Calculated properties

crystal	case	method	remark	net growth per cycle (GPC) of Co at 200 °C [atoms/nm²]	net growth per cycle (GPC) of Si at 200 °C [atoms/nm²]
Co(CH$_2$CHCH$_2$)(CO)$_3$/SiHCl$_3$/H$_2$ thermal ALD of CoSi$_2$ (dosed in that order) on Co/Si-terminated CoSi$_2$(110)	doses: 10 Pa for 2 s then 100 Pa for 10 s then 100 Pa for 10 s, with 5 s purges	a mean-field microkinetic model on rev-vdW-DF2 (worse than guessing on published processes)	this model missed its lab check; the model has no sink for the precursor's carbon, so any that stays limits growth; some by-products' volatility is assumed; no growth of CoSi2, with solid C favoured; that may be false, as this functional puts deposition too far uphill	0.068	0.068